Calculated properties

InAl2N3 (indium aluminum nitride) (Cc, no. 9) by r²SCAN+D3(BJ) -> formation energy -1.12 eV atom⁻¹